Computed values

[r2SCAN+rVV10] TlMo3Te3 in P63/m: reflectivity at 450 nm = 48 %, reflectivity at 550 nm = 47 %, reflectivity at 633 nm = 45 %, reflectivity at 650 nm = 45 %
[r2SCAN] Zr3InN in P4/mbm: B0 = 145 GPa
[r2SCAN] CaRuSn4 in I4/mcm, 99Ru Mössbauer spectrum: isomer shift at Ru nuclei with respect to a metallic Ru absorber = -0.60 mm/s, nuclear quadrupole coupling constant of ruthenium = -0.01 mm/s, main component Vzz of the EFG tensor at Ru = -0.107 ×10²¹ V/m², electric field gradient asymmetry η at the ruthenium nucleus = 0.00
[r2SCAN] LiCe3S6 in Cmc21: mean atoms-in-molecules (AIM) charge on Li = 0.89 e, mean atoms-in-molecules (AIM) charge on Ce = 1.97 e, mean atoms-in-molecules (AIM) charge on S = -1.13 e
[r2SCAN] CaPtAl6 in P4/mmm: average imaginary part of the interband relative permittivity (800–2500 nm) = 28
[r2SCAN+rVV10] AgAsP2Se6 in R-3: hydrostatic pressure coefficient of the energy gap = -115 meV/GPa, calculated volume deformation potential of the band gap aV = 2.52 eV, calculated V(∂Eg^dir/∂V) = 2.33 eV, bulk modulus −V(∂P/∂V) = 21.9 GPa
[r2SCAN] C11H17NO9Zn in P1: r2SCAN band gap without spin-orbit coupling = 3.42 eV
[r2SCAN] Cu2MnSnSe2S2 in C2: valence-band hole effective mass at an angle of 11° to a = 0.74 m₀, effective mass of holes in the b direction = 1.0 m₀, hole eff. mass (11° from ab-plane normal) = 3.0 m₀